Nb2Cu (Fmmm, no. 69) was studied in SevenNet-0 (machine-learned potential) (remark: without LO-TO splitting), where its top zone-centre optical mode equals 190 cm^-1.
Ga3AlAsSb3 (P3m1, no. 156) (under uniaxial strain of -2% in the [11-20] direction) was studied in DFT-PBEsol (remark: without LO-TO splitting), where its top zone-centre optical mode equals 328 cm^-1.
SrCaAuSb (F-43m, no. 216) (under uniaxial strain of -0.75% in the [100] direction) was studied in LDA (VWN), where its calculated electronic band gap equals 0.40 eV.
Within DFT-HSE06, WAlO4 (Cmmm, no. 65) (biaxial ε_∥ = -1%, (001) plane) is found to have a density of states within about 0.2 eV of the Fermi energy of 0.057 states/eV per atom, a strain energy of 3.392 meV per atom and an avg. in-plane stress (+ = tension) of -5.546 GPa.
ZrSnO4 (P2_1/c, no. 14) was studied in HISS, where its calculated electronic band gap equals 5.37 eV.
Within DFT-r2SCAN, LaZn2Al2 (P4/mmm, no. 123) (lattice fixed to that of SrZn2Al2) is found to have an intrinsic resistivity at 300 K of 16.8 micro-ohm cm.
Ga2B6N5P3 (P3m1, no. 156) was studied in HLE17, where its average electron effective mass equals 0.45 m0.
Within AM05, InAuI2 (C2/m, no. 12) is found to have an E_form of -0.28 eV per atom.